1. Ag1 Pd2 Zn1 (space group Fm-3m): DFT-PBEsol calculated Eg 0.00 eV
2. Hf2 S6 Ti1 (space group R-3), at 2 GPa: r2SCAN+D3(BJ) median photon energy of the optical transitions 3.550 eV
3. calcium orthostannate (Ca2SnO4) (space group I4/mmm): DD-RSH-CAM calculated Eg^dir 6.366 eV; vs observed: Ca2SnO4 (Pbam): band gap = 5.05 eV
4. Au3 Hf2 Rh1 (space group P4mm): DFT (r2SCAN) calculated Eg 0.00 eV